First-principles data

r2SCAN+D3 predicts that BaNaAsTe$_{3}$ in P$\bar{3}$ has an energy of formation of -0.94 eV per atom.
r2SCAN meta-GGA predicts that Na$_{9}$Cr$_{5}$O$_{10}$ (sodium chromium oxide) in P$\bar{3}$m1 has a largest atomic moment of 2.44 μB, a magnetisation of 0.00 T, a size of the spin polarisation at Fermi level of 0.00 % and a lead of parallel spins over the best other order of -14 meV per magnetic atom.
GGA-PBEsol predicts that the (100) face of PdHgAs (palladium mercury arsenide) in I4/mmm has a surface energy of 0.71 J/m².
time-dependent r2SCAN gives RhIr4 in I4/m a main peak of electron energy loss by TDDFT of 33.9 eV.